Calculated properties

When an In atom (bonded to 6 O; 3.37 Å from the defect) at interstitial H (charge -1; as H on metal; nearest metals Ga at 1.6 Å, In at 2.1 Å, In at 2.7 Å, Zn at 3.3 Å and In at 3.4 Å) in amorphous-phase InGaZnO4 is calculated with HSE06 on r2SCAN geometries (remark: such values missed their lab check, which had only other elements; a learned potential made the glass; usually not the lowest form at this charge), the nuclear quadrupole interaction constant C_Q(¹¹⁵In) is 132 MHz.
When the reaction Rh(CH2CHCHCH2)(Cp)* + O* → Rh(CH2CHCCH2)(Cp)* + OH* on Rh(111) is calculated with harmonic transition-state theory on rev-vdW-DF2 (remark: this method missed its lab check on barriers), the log10 of the forward rate constant in site⁻¹ s⁻¹ at 200 °C and unit coverages is -2.5, the log10 of the forward rate constant in site⁻¹ s⁻¹ at 300 °C and unit coverages is 0.1, the log10 of the forward rate constant in site⁻¹ s⁻¹ at 400 °C and unit coverages is 1.9 and the log10 of the reverse rate coefficient in s⁻¹ per surface site at 300 °C, for unit coverages of the reacting species is -3.3.
We ran r2SCAN+rVV10 on a surface Si atom (bonded to 3 N, and to Br of the adsorbate; 1.3 Å below the adsorbate-free surface's top heavy atom) beside reacted HfBr4 (split into Br3Hf (on N) and Br (on Si)) on a-Si3N4 with 4.3 NH2/nm² and 4.3 NH/nm² (adsorbed at a surface density of 0.86 × 10¹⁴ per cm²) (remark: one small patch, and a learned potential made the glass; the surface is metastable, as it has a lower form; other products may be lower) and found that its distance from Si to its nearest bonded N neighbour is 1.71 Å, its longest Si-N bond distance is 1.73 Å and its substrate–adsorbate bond distance d(Si–Br) is 2.26 Å.
When the Vac_Al–C_Al center in corundum (aluminum oxide) (charge +3, spin 5/2, about C1 symmetry, nucleus: C with 3 O at 1.28 to 1.29 Å, part of the defect, 6.48 Å from the atom with the most spin) is calculated with DD-PBE0 on HSE06 geometries, the carbon-13 contact hyperfine coupling is 0.01 MHz, the dipolar part of the ¹³C hyperfine interaction, (A∥ − A_iso)/2 is 0.21 MHz and the spin density integrated over the atom's Voronoi cell is 0.000 electrons.
When a Ga atom (bonded to 5 O; 3.02 Å from the defect) at interstitial H (charge +1; as a hydroxyl; nearest metals Zn at 2.3 Å, Zn at 2.5 Å, Ga at 2.5 Å, In at 2.9 Å and Ga at 3.0 Å) in amorphous In-Ga-Zn oxide (In:Ga:Zn = 1:1:2) is calculated with HSE06 on r2SCAN geometries (remark: such values missed their lab check; a learned potential made the glass), the ⁷¹Ga QCC (C_Q) is 24.1 MHz.
We ran r2SCAN-D4//ωB97X-D3(BJ) on the gas-phase ion-pair formation e⁻ + SiMe3 → SiMe2⁺ + CH3⁻ + e⁻ (remark: not checked against measurements) and found that its thermochemical threshold at 0 K is 10.41 eV.
When a Ga atom (bonded to 4 O; 2.15 Å from the defect) at an O vacancy holding one H (charge -1; as H on metal; the missing O was bonded to 2 In and 1 Ga; nearest metals In at 1.4 Å, In at 1.9 Å, Ga at 2.2 Å, In at 3.4 Å and In at 3.4 Å) in amorphous In-Ga mixed oxide with a molar In-to-Ga ratio of 2:1 is calculated with r2SCAN meta-GGA (remark: not checked against measurements; a learned potential made the glass; metals trap two of the electrons, and in HSE06 such forms are almost never as stable as charge +1; without the cell's charged background, about 0.2 eV higher per unit of positive charge; with the core hole its sign may differ), the Ga 1s XPS binding energy shift (initial-state approximation) referenced to the mean of all Ga sites in the defect-free film is -0.03 eV and the initial-state Ga 1s core-level binding energy shift relative to the same atom in the defect-free structure is 0.32 eV.
When gaseous TeCl (name: tellurium monochloride) is calculated with ωB97M-V//ωB97X-D3(BJ), the cation relaxation energy (E_relaxed − E_neutral geometry) is -0.06 eV and the energy of the relaxed anion relative to the anion at the neutral geometry is -0.12 eV.
When a Si_As center in aluminum arsenide is calculated with DD-RSH-CAM (remark: a further charge may be stable; this method missed its lab check), the maximum stable charge state, q_max is 0.00 e and the lowest value of q among the stable charge states is -1 e.
We ran rev-vdW-DF2 on the reaction Ru(tmm)* + O* → Ru* + CH2C(CH2)CH2O* on Ru(0001) (tmm: trimethylenemethane) (remark: this method missed its lab check; the saddle is only one stage's, and another may be higher; a much lower path may exist; DFT didn't follow the whole path) and found that its activation energy relative to the separately adsorbed reactants is 2.09 eV.
We ran PBE0-D3(BJ) on gaseous SiF4(thf) (thf: tetrahydrofuran) and found that its total dipole moment is 5.12 D, its HOMO eigenvalue is -8.65 eV, its computed E_gap (HOMO-LUMO) is 8.25 eV, its zero-point vibrational energy is 346.5 kJ mol⁻¹, its S⦵(298 K) is 435 J/(mol K) and its harmonic wavenumber of the strongest infrared band is 892 1/cm.
When gaseous GeMe2I (name: iododimethylgermanium) is calculated with PBE0-D3(BJ)//ωB97X-D3(BJ) (remark: not checked against measurements), the ionisation energy (vertical) is 7.67 eV, the adiabatic ionization energy is 6.76 eV and the adiabatic electron affinity (AEA) is 2.11 eV.
When the initial uptake of MoO2Cl2 after the inhibitor (dimethylamino)trimethylsilane (100 Pa; a layer with a one-molecule gap in each cell wherever it stays) on bare Mo(110) versus 4H-SiC(0001), with one OH on each top Si atom (precursor supplied at 10 Pa) is calculated with transition-state theory on optB88-vdW//r2SCAN+rVV10 (no better than guessing on published processes) (remark: r2SCAN+rVV10 missed its lab check on sticking probabilities; first steps on ideal surfaces, not a film's selectivity; this approach missed its lab check on selectivity; uptake on Mo(110) may be too high; uptake on hydroxylated SiC is rough), the log10 of the uptake rate ratio, Mo(110) versus hydroxyl-terminated SiC, 250 °C is 8.5, the log10 of the uptake rate ratio, Mo(110) versus hydroxyl-terminated SiC, 400 °C is 7.9 and the log10 of the uptake rate ratio, Mo(110) versus hydroxyl-terminated SiC, 550 °C is 7.5.
We ran r2SCAN+rVV10 on an unsupported (001) nanosheet comprising 6 cationic layers of orthorhombic Pca21-HfO2 (polar axis [001], coverage of 4 H2O per 26 Å² on each face, with 1 H⁺ per 26 Å² shifted from the positive face to the negative face) (remark: not checked against measurements) and found that its mean d(M–O_2c) at the P⁺ surface is 2.01 Å, its average Bader charge on O atoms bonded to 2 cations at the positively polarized surface is -1.29 e, its mean length of the bonds from OH to its 2 coordinating metal ions at the positive polar termination is 2.17 Å, its mean Bader charge on OH bonded to 2 cations at the positive polar face is -0.68 e and its mean Bader charge of H2O bound to no cations (at the polarization's positive face) is 0.00 e.
When an isolated pair of neutral S and In atoms (lowest electronic state found, relative to the separate atoms) is calculated with scalar-relativistic Hartree-Fock (remark: not checked against measurements), the interaction potential at an internuclear distance of 1.3 Å is 35.50 eV, the interaction potential at an internuclear distance of 1.4 Å is 23.32 eV, the interaction potential at an internuclear distance of 1.5 Å is 14.79 eV, the interaction potential at an internuclear distance of 1.6 Å is 8.845 eV, the interaction potential at an internuclear distance of 1.8 Å is 2.083 eV and the interaction potential at an internuclear distance of 2 Å is -0.665 eV.
We ran DD-PBE0 on HSE06 geometries on the Sn_Si–C_O center in α-quartz silica [P3_221, No. 154] (charge -1, spin 1/2, about C1 symmetry, nucleus: Sn with 3 O at 1.96 Å and 1 C at 2.02 Å, part of the defect, 2.02 Å from the atom with the most spin) and found that its spin density integrated over the atom's Voronoi cell is 0.024 electrons.
When an isolated system of one neutral carbon atom and one neutral tantalum atom (lowest-lying state found, unrestricted orbitals) is calculated with scalar-relativistic r2SCAN, the mean-square total spin ⟨S²⟩ at a distance of 0.2 Å is 0.75, the mean-square total spin ⟨S²⟩ at a distance of 0.25 Å is 0.75, the mean-square total spin ⟨S²⟩ at a distance of 0.3 Å is 0.75, the mean-square total spin ⟨S²⟩ at a distance of 0.35 Å is 0.75, the mean-square total spin ⟨S²⟩ at a distance of 0.4 Å is 0.75 and the mean-square total spin ⟨S²⟩ at a distance of 0.45 Å is 0.75.
When a Ru_i center in ordered Sc0.125Al0.875N [Cm, No. 8] (chemically ordered alloy) is calculated with r2SCAN with HSE06 band edges (remark: a lower state may be missing; not converged with the cell's size; less sure for a partly filled d or f shell; a charge may not be stable; the host's gap may be too narrow), the (0/-1) CTL above the VBM is 3.64 eV and the (0/-1) CTL below the CBM is 1.71 eV.
We ran RPBE//r2SCAN+rVV10 on the etch step (*Si)GeH2F + H2O(g) → *SiH + GeH2F(OH)(g) (H2O breaking the last Ge-Si back bond) on Si(111) surface with each topmost Si atom bonded to one H atom (A_cell = 1.15 nm²) (remark: not checked against measurements) and found that its adsorption energy E_ads before reaction (negative = exothermic) is 0.01 eV, its overall reaction energy (isolated reactants to isolated products) is -0.06 eV, its E(adsorbed products) − E(separated reactants) is 0.06 eV and its E_des of the gaseous product is -0.12 eV.
We ran HSE06+rVV10 on r2SCAN+rVV10 geometries on one Ru atom on free-standing monolayer 1T-HfS2 with one S vacancy in the upper face (remark: the same calculation in r2SCAN+rVV10 missed its lab check; may not be converged) and found that its depth of the deepest binding site below the free-atom energy (positive if bound) is 5.29 eV, its relative energy of the permeation transition state (reference: isolated atom) is -3.14 eV, its energy at the global minimum site vs. adatom on the pristine sheet is -1.02 eV and its energy of the penetration transition state referenced to the adatom on the pristine sheet is 1.12 eV.
We ran r2SCAN meta-GGA on H_i near the a-HfO2/a-In3GaZn2O8 interface (distance to interface 1 = 3.0 Å, in a-In3GaZn2O8, CN(O) = 1 at q = +1, CN(Hf) = 1 and CN(Zn) = 1 at q = -1) (remark: one site in one model; one charge is only metastable; its depth differs with its charge; the same calculation in HSE06 missed its lab check) and found that its (+1/-1) charge transition level above the VBM of amorphous In3GaZn2O8 is 2.25 eV.
When the reaction GaCH3(g) → GaCH3* (adsorption of a growth species) on GaN (0001) face covered with adsorbed hydrogen (three out of four top-layer atoms carry H, 1.05 nm² simulation cell) is calculated with r2SCAN+rVV10 (remark: not checked against measurements), the E_ad (< 0 for a bound adsorbate) is -2.50 eV.
When a C atom (bonded to H, 2 C and Ru; one of 7 alike) of intact adsorbed Ru(EtCp)2 on Ir(111) slab with a p(2×2) array of O adatoms in threefold fcc positions (¼ monolayer) (adsorbed at a surface density of 0.98 × 10¹⁴ per cm²) is calculated with r2SCAN ΔSCF on r2SCAN+rVV10 geometries (remark: its lab check passed, but had no case like this; partly dissociated, with a bond stretched by over 18%; the hole is probably overscreened in this small cell), the binding energy of the C 1s photoemission line (zero at the Fermi level, calibrated using one measured line) is 285.00 eV.
We ran PBE0-D3(BJ)//ωB97X-D3(BJ) on the gas-phase dissociative electron attachment e⁻ + SnH3(tBu) → SnH3⁻ + tBu (remark: not checked against measurements) and found that its thermochemical threshold at 0 K is 0.51 eV.